Computed values

orthorhombic V₃CP [Cmcm] / r2SCAN meta-GGA / formation enthalpy -0.8 eV atom⁻¹
orthorhombic In₃Al₇Sb₁₀ [C222] / r²SCAN with spin-orbit coupling / ΔE_valley (VBM, r2SCAN) 0.000 meV
monoclinic NdSm₂Ta₃O₁₂ [P2₁/c] / r2SCAN meta-GGA / formation enthalpy -3.5 eV atom⁻¹
NaRhSn2 [I-42d] / r2SCAN meta-GGA / formation enthalpy -0.1 eV atom⁻¹
NdYB2N4 [P1] / TASK (remark: 4f levels left out) / calculated difference between the minimum direct gap and the fundamental gap with the TASK functional 0.04 eV
tetragonal CuBeTe₂ [P4̄m2] / optB86b-vdW / density ρ 5.76 g/cc / energy above the convex hull of competing phases 49 meV/atom / density of states at the Fermi level 0.47 per eV per atom
tetragonal TaSiAs [P4/nmm] / r2SCAN meta-GGA / shear modulus μ 109 GPa / elastic modulus (E) 269 GPa
orthorhombic Y₃Ni₂RhSb₃(100) [Imm2], spin-restricted / DFT (PBEsol) / surface energy 1.3 J m-2
triclinic PbVO₃(OH) [P1̄], (011̄) facet / r²SCAN+rVV10 / surface energy 0.4 J m-2
tetragonal Zn₃Al₆SiP₄Se₈ [I4̄] / HSE06 hybrid DFT / calculated band-gap energy 2.4 eV
orthorhombic Cr₄C₃ [Cmmm] / r2SCAN meta-GGA / bulk modulus 196 GPa
hexagonal WB₂S₄ [P6̄] / r²SCAN+rVV10 / mean atomic volume 16 A^3/atom